| compound | system | functional | remark | result |
|---|---|---|---|---|
| SrTiO3 in the cubic Pm-3m structure with 3.7% of the Ti atoms replaced by Ta (6.2×10²⁰ cm⁻³) | neutral dopants arranged periodically, fixed undoped r2SCAN cell, without spin-orbit interaction | LAK on r2SCAN geometries | not checked against measurements; forms that distort the whole host were lower | rms electron–defect scattering matrix element of the dopant multiplied by supercell volume Ω, for q = 0.54 Å⁻¹ at 0.04 eV from the conduction band edge 7 eV Å³ |
| Se-doped GaAlAs2 (P-4m2, 1.4×10²¹ cm⁻³, 6.25% of As sites substituted) | ordered alloy, neutral dopants in a periodic supercell, undoped r2SCAN lattice parameters, without SOC | r2SCAN | not checked against measurements | rms electron–defect scattering matrix element of the dopant multiplied by supercell volume Ω, for q = 1.11 Å⁻¹ at 0.00 eV from the conduction band edge 40 eV Å³ |
| Zn2SnO4 (P4122) with Hf on 6.25% of the Zn sites (1.5×10²¹ cm⁻³) | periodic array of neutral dopants, site beside 6 O, at the undoped r2SCAN lattice, site symmetry 2, no spin-orbit coupling | TASK on r2SCAN geometries | not checked against measurements; another form is close in energy, and other methods may prefer it | rms electron–defect scattering matrix element of the dopant multiplied by supercell volume Ω, for q = 0.81 Å⁻¹ at 1.69 eV from the conduction band edge 29 eV Å³ |
| InGaZnO4 (R3m) with Ce on 11.1% of the Zn sites (1.4×10²¹ cm⁻³) | crystal with Ga and Zn in separate layers, periodic array of neutral dopants, at the undoped r2SCAN lattice, no spin-orbit coupling | HSE06 on r2SCAN geometries | not checked against measurements | rms electron–defect scattering matrix element of the dopant multiplied by supercell volume Ω, for q = 0.73 Å⁻¹ at 1.51 eV from the conduction band edge 9 eV Å³ |
| Si (Fd-3m) with O on 0.781% of the Si sites (3.9×10²⁰ cm⁻³) | periodic array of neutral dopants, at the undoped r2SCAN lattice, site symmetry mm2, no spin-orbit coupling | TASK on r2SCAN geometries | not checked against measurements | rms electron–defect scattering matrix element of the dopant multiplied by supercell volume Ω, for q = 0.58 Å⁻¹ at 0.04 eV from the conduction band edge 67 eV Å³ |
| cubic SrTiO3 (Pm-3m) doped with Sn on 12.5% of the Ti sites (2.1×10²¹ cm⁻³) | neutral dopants arranged periodically, fixed undoped r2SCAN cell, without spin-orbit interaction | r2SCAN | not checked against measurements; forms that distort the whole host were lower | rms electron–defect scattering matrix element of the dopant multiplied by supercell volume Ω, for q = 0.80 Å⁻¹ at 0.09 eV from the conduction band edge 140 eV Å³ |
| GaN (P63mc) at a doping level of 1.2×10²¹ cm⁻³ (2.78% substitution of Ga by Al) | neutral dopants arranged periodically, fixed undoped r2SCAN cell, without spin-orbit interaction | HSE06 on r2SCAN geometries | not checked against measurements | rms electron–defect scattering matrix element of the dopant multiplied by supercell volume Ω, for q = 0.61 Å⁻¹ at 1.21 eV from the conduction band edge 17 eV Å³ |
| scandium-doped R3m InGaZnO4 with a dopant concentration of 1.4×10²¹ cm⁻³ (11.1% of the indium sites) | ordered uncharged dopants in a crystal with separate gallium and zinc layers, r2SCAN-optimized lattice of the undoped material, spin-orbit effects ignored | r2SCAN | not checked against measurements | rms electron–defect scattering matrix element of the dopant multiplied by supercell volume Ω, for q = 0.73 Å⁻¹ at 1.51 eV from the conduction band edge 41 eV Å³ |